When LiBaCl3 (R-3c) is calculated with PBE0, the theoretical direct band gap is 7.13 eV and the volumetric mass density is 3.47 g/cm3.